According to r2SCAN+rVV10 with HSE06 band edges, a film of trigonal Si3N4(10-10) on MgTiO3(01-12) has a VBM of Si3N4 relative to MgTiO3 of 2.04 eV and a CBM of Si3N4 relative to MgTiO3 of 2.91 eV. According to r2SCAN+rVV10 with HSE06 band edges, a film of AgScSe2(10-10) on Cu2ZnGeSe4(101) has a VBM of AgScSe2 relative to Cu2ZnGeSe4 of -0.230 eV and a CBM of AgScSe2 relative to Cu2ZnGeSe4 of 0.325 eV. According to r2SCAN+rVV10 with HSE06 band edges, F-43m ZnTe(100) on Fm-3m NiO(100) has a VBM of ZnTe relative to NiO of 1.72 eV and a CBM of ZnTe relative to NiO of -0.878 eV. According to r2SCAN+rVV10 with HSE06 band edges, a film of TlInS2(0001) on tetragonal PbTiO3(100), coincidence cell 2 has a VBM of TlInS2 relative to PbTiO3 of 1.54 eV and a CBM of TlInS2 relative to PbTiO3 of -0.538 eV. At the r2SCAN+rVV10 with HSE06 band edges level, a film of Li3P(0001) on RbTbSe2(0001) (remark: 4f levels left out) shows a VBM of Li3P relative to RbTbSe2 of 1.71 eV and a CBM of Li3P relative to RbTbSe2 of 0.460 eV. According to r2SCAN+rVV10 with HSE06 band edges, a film of K2PdCl4(201) on RbH(110), coincidence cell 2 has a VBM of K2PdCl4 relative to RbH of -2.31 eV and a CBM of K2PdCl4 relative to RbH of -3.17 eV. According to r2SCAN+rVV10 with HSE06 band edges, a film of ThSiO4(100) on Cu3AsS4(010) has a VBM of ThSiO4 relative to Cu3AsS4 of -3.18 eV and a CBM of ThSiO4 relative to Cu3AsS4 of 2.66 eV. According to r2SCAN+rVV10 with HSE06 band edges, a film of BeSe(110) on WSe2(0001), coincidence cell 2 has a VBM of BeSe relative to WSe2 of -1.34 eV and a CBM of BeSe relative to WSe2 of 0.583 eV.